First-principles data

We ran hybrid DFT (HSE06) on Au on In's site in bixbyite In2O3 (space group Ia-3) (charge +1, spin 1/2, on the In site with 6 O at a mean 2.18 Å, about Ci symmetry, nucleus: In with 6 O at 2.12 to 2.27 Å, 3.35 Å from the atom with the most spin, mean of 2 alike) (remark: this charge is never the stable one; the isotropic part lacks core polarization) and found that its isotropic ¹¹⁵In hyperfine coupling a is -10.7 MHz and its axial ¹¹⁵In hyperfine coupling b (A∥ = a + 2b) is 0.10 MHz.